Q: What does PBE+rVV10L give for a neutral Na-on-Lu antisite in LuNaSSe in I41md (32-atom cell, from the pure elements) (remark: doubtful: it includes the strain energy of another functional's geometry)?
A: The formation energy E_f is 4.94 eV.

Q: What does PBE+D4 give for neutral Al_Sb in AlIn3N3Sb in Pmm2 (relative to the pure elements, supercell of 32 atoms)?
A: The formation energy E_f is 0.26 eV.

Q: What does PBE give for neutral V_O (site 5 of 5) in barium titanate in C222_1 (relative to the pure elements, supercell of 30 atoms)?
A: The formation energy E_f is 4.83 eV.

Task: estimate the PBEsol result for neutral V_Te (site 3 of 6) in a sheet of Mo4SSeTe6 (relative to the pure elements, supercell of 24 atoms).
Answer: formation energy E_f 1.74 eV

Task: estimate the SevenNet-l3i5+D3(BJ) (machine-learned potential) result for neutral N_i in wurtzite gallium nitride in P6_3mc (N-rich limit, 36-atom supercell).
Answer: formation energy E_f 3.44 eV

Q: What does vdW-DF2 give for neutral O_i in COZr2 in P4/mmm (relative to the pure elements, supercell of 32 atoms) (remark: doubtful: it includes the strain energy of another functional's geometry)?
A: The formation energy E_f is -1.25 eV.

Task: estimate the r2SCAN result for a neutral P-on-Al antisite (next to 4 P) in Al3P2As in P3m1 (24-atom cell, from the pure elements) (remark: doubtful: it includes the strain energy of another functional's geometry).
Answer: formation energy E_f 3.31 eV

Task: estimate the PBE+D3(BJ) result for a neutral O interstitial in Te6O11Br2 in Cmcm (38-atom cell, from the pure elements).
Answer: formation energy E_f 2.11 eV

Q: What does SCAN give for a neutral P vacancy in zinc-blende GaP in F-43m (32-atom cell, P-rich) (remark: doubtful: it includes the strain energy of another functional's geometry)?
A: The formation energy E_f is 3.88 eV.

Task: estimate the PET-MAD-S 1.6 (machine-learned potential) result for neutral C_i in cubic dititanium carbide (C-rich limit, 24-atom supercell).
Answer: formation energy E_f -2.29 eV

Q: What does LDA give for neutral V_S (next to 3 Ta) in MoS4Ta in P-6m2 (relative to the pure elements, supercell of 24 atoms) (remark: doubtful: it includes the strain energy of another functional's geometry)?
A: The formation energy E_f is 3.06 eV.

Task: estimate the PET-OMAD-S (machine-learned potential) result for neutral V_Sb in Ga3InSb4 in P-43m (relative to the pure elements, supercell of 32 atoms).
Answer: formation energy E_f 2.31 eV

Q: What does MACE-MPA-0 (machine-learned potential) give for neutral V_O (4-fold site) in CuGaGe2O6 in R3 (relative to the pure elements, supercell of 40 atoms)?
A: The formation energy E_f is 3.20 eV.

Q: What does PET-MAD-S 1.6 (machine-learned potential) give for neutral V_Hf in Hf3InN4 in Pm-3m (relative to the pure elements, supercell of 32 atoms)?
A: The formation energy E_f is 1.77 eV.

Q: What does PBEsol give for a neutral Fe vacancy in FeCr2O4 in Fd-3m (28-atom cell, from the pure elements)?
A: The formation energy E_f is -0.17 eV.

Task: estimate the r2SCAN result for neutral Mo_Nb in Al12MoNb2Ta in Pmmm (relative to the pure elements, supercell of 32 atoms).
Answer: formation energy E_f 0.79 eV

Task: estimate the r2SCAN result for neutral Si_Ge in GeMg2O6Si in R3 (relative to the pure elements, supercell of 40 atoms) (remark: doubtful: it includes the strain energy of another functional's geometry).
Answer: formation energy E_f -2.80 eV

Q: What does RPBE give for a neutral Ru-on-W antisite in WRu in P-6m2 (36-atom cell, Ru-rich) (remark: doubtful: it includes the strain energy of another functional's geometry)?
A: The formation energy E_f is -0.59 eV.

Q: What does SevenNet-0 (machine-learned potential) give for neutral V_Rb in CsH4Rb3 in Pm-3m (relative to the pure elements, supercell of 32 atoms)?
A: The formation energy E_f is 1.11 eV.

Task: estimate the MACE-MPA-0+D3(BJ) (machine-learned potential) result for a neutral Li vacancy (2-fold site) in Li3As in P6/mmm (32-atom cell, As-rich).
Answer: formation energy E_f 0.83 eV

Task: estimate the PBE result for neutral Cs_Rb in Cl4Cs3Rb in Cmmm (relative to the pure elements, supercell of 32 atoms).
Answer: formation energy E_f -0.08 eV

Q: What does PBEsol give for neutral Cu_In in 3R-copper indium oxide (relative to the pure elements, supercell of 28 atoms)?
A: The formation energy E_f is 2.96 eV.

Task: estimate the PET-OMat-S (machine-learned potential) result for a neutral Ni vacancy in Ni2In3 in P-3m1 (30-atom cell, Ni-rich).
Answer: formation energy E_f 0.62 eV

Task: estimate the rSCAN result for neutral V_N (next to 3 Hf and 3 Zr) in Hf2N3Zr2 in R3m (relative to the pure elements, supercell of 28 atoms) (remark: doubtful: it includes the strain energy of another functional's geometry).
Answer: formation energy E_f 3.69 eV